DFT results

With r2SCAN, we obtain for trigonal CuFe₂Ge [P3̄m1, no. 164] (remark: the magnetic order is undecided) a saturation magnetization of 0.00 T, a Fermi-level spin polarization magnitude of 0.00 % and a ferromagnetic stabilization energy relative to the lowest competing magnetic order of -2 meV per magnetic atom.
Calculations on monoclinic PdCoMgO₃ [Cm, no. 8] with r2SCAN+U (remark: the magnetic order is undecided) yield a saturation magnetization of 0.57 T and a ferromagnetic stabilization energy relative to the lowest competing magnetic order of 0.0 meV per magnetic atom.
With r2SCAN, we obtain for CoMnS2 [P3m1] a saturation magnetization of 0.00 T.
With r2SCAN, we obtain for tetragonal InRh₄Fe₃ [P4/mmm, no. 123] a saturation magnetization of 1.37 T, a Fermi-level spin polarization magnitude of 66 % and a ferromagnetic stabilization energy relative to the lowest competing magnetic order of 46 meV per magnetic atom.